(10-2)-oriented alpha-calcium pentafluoroaluminate surface (C2/c, monoclinic); r2SCAN+rVV10; E_surf: 0.7 J/m²